Calculated properties

ThP2O7 [Pa-3] by DFT-r2SCAN -> EFG tensor eigenvalue Vzz for Th 3.97 ×10²¹ V/m², thorium electric field gradient (EFG) asymmetry parameter 0.00, unsigned quadrupole coupling constant (QCC) of Th 299 MHz, highest ν_NQR(Th) 89.6 MHz, EFG tensor eigenvalue Vzz for P 5.77 ×10²¹ V/m², phosphorus electric field gradient (EFG) asymmetry parameter 0.00
In5MgCa2 [I4/mmm, No. 139] by DFT-r2SCAN -> EFG tensor eigenvalue Vzz for Ca -0.18 ×10²¹ V/m², calcium electric field gradient (EFG) asymmetry parameter 0.32, unsigned quadrupole coupling constant (QCC) of Ca 0.176 MHz, highest ν_NQR(Ca) 0.037 MHz, EFG tensor eigenvalue Vzz for Mg 0.14 ×10²¹ V/m², magnesium electric field gradient (EFG) asymmetry parameter 0.00
CaPtAs2 [P2/m] by DFT-r2SCAN -> EFG tensor eigenvalue Vzz for Ca -1.05 ×10²¹ V/m², calcium electric field gradient (EFG) asymmetry parameter 0.46, unsigned quadrupole coupling constant (QCC) of Ca 1.04 MHz, highest ν_NQR(Ca) 0.218 MHz, EFG tensor eigenvalue Vzz for As 17.6 ×10²¹ V/m², arsenic electric field gradient (EFG) asymmetry parameter 0.13
CuIr5Ti4 [P4/mmm, No. 123] by DFT-r2SCAN -> EFG tensor eigenvalue Vzz for Cu 1.90 ×10²¹ V/m², copper electric field gradient (EFG) asymmetry parameter 0.00, unsigned quadrupole coupling constant (QCC) of Cu 10.1 MHz, highest ν_NQR(Cu) 5.05 MHz
Pd4Mg2Sc3 [P-3m1, No. 164] by DFT-r2SCAN -> EFG tensor eigenvalue Vzz for Mg -0.13 ×10²¹ V/m², magnesium electric field gradient (EFG) asymmetry parameter 0.00, unsigned quadrupole coupling constant (QCC) of Mg 0.645 MHz, highest ν_NQR(Mg) 0.193 MHz
MnAg3TlSe4 [P-43m, No. 215] by r2SCAN+rVV10 -> EFG tensor eigenvalue Vzz for Tl 0.00 ×10²¹ V/m², EFG tensor eigenvalue Vzz for Ag -2.22 ×10²¹ V/m², silver electric field gradient (EFG) asymmetry parameter 0.00, EFG tensor eigenvalue Vzz for Mn 0.00 ×10²¹ V/m², EFG tensor eigenvalue Vzz for Se 7.20 ×10²¹ V/m², selenium electric field gradient (EFG) asymmetry parameter 0.00
GaY4SbN [Cmcm, No. 63] by DFT-r2SCAN -> EFG tensor eigenvalue Vzz for Ga -2.55 ×10²¹ V/m², gallium electric field gradient (EFG) asymmetry parameter 0.07, unsigned quadrupole coupling constant (QCC) of Ga 10.6 MHz, highest ν_NQR(Ga) 5.28 MHz, EFG tensor eigenvalue Vzz for Sb -7.35 ×10²¹ V/m², antimony electric field gradient (EFG) asymmetry parameter 0.29
VNi3Ga2 [P4/mmm] by DFT-r2SCAN -> EFG tensor eigenvalue Vzz for V 1.39 ×10²¹ V/m², vanadium electric field gradient (EFG) asymmetry parameter 0.00, unsigned quadrupole coupling constant (QCC) of V 1.74 MHz, highest ν_NQR(V) 0.374 MHz, EFG tensor eigenvalue Vzz for Ga -1.35 ×10²¹ V/m², gallium electric field gradient (EFG) asymmetry parameter 0.00
Ir5La2Si4 [Fmmm, No. 69] by DFT-r2SCAN -> EFG tensor eigenvalue Vzz for La 9.09 ×10²¹ V/m², lanthanum electric field gradient (EFG) asymmetry parameter 0.98, unsigned quadrupole coupling constant (QCC) of La 45.3 MHz, highest ν_NQR(La) 8.71 MHz, EFG tensor eigenvalue Vzz for Si -3.67 ×10²¹ V/m², silicon electric field gradient (EFG) asymmetry parameter 0.89
ZnRh5Ti2B2 [P4/mbm, No. 127] by DFT-r2SCAN -> EFG tensor eigenvalue Vzz for Ti 2.87 ×10²¹ V/m², titanium electric field gradient (EFG) asymmetry parameter 0.47, unsigned quadrupole coupling constant (QCC) of Ti 17.1 MHz, highest ν_NQR(Ti) 3.59 MHz, EFG tensor eigenvalue Vzz for Zn 1.51 ×10²¹ V/m², zinc electric field gradient (EFG) asymmetry parameter 0.00
Ba6AsP2Cl3 [C2/m] by r2SCAN+rVV10 -> EFG tensor eigenvalue Vzz for As 3.54 ×10²¹ V/m², arsenic electric field gradient (EFG) asymmetry parameter 0.01, unsigned quadrupole coupling constant (QCC) of As 26.6 MHz, highest ν_NQR(As) 13.3 MHz, EFG tensor eigenvalue Vzz for P 1.39 ×10²¹ V/m², phosphorus electric field gradient (EFG) asymmetry parameter 0.01
Hf8C2N3 [C2/m, No. 12] by DFT-r2SCAN -> EFG tensor eigenvalue Vzz for C 0.53 ×10²¹ V/m², carbon electric field gradient (EFG) asymmetry parameter 0.61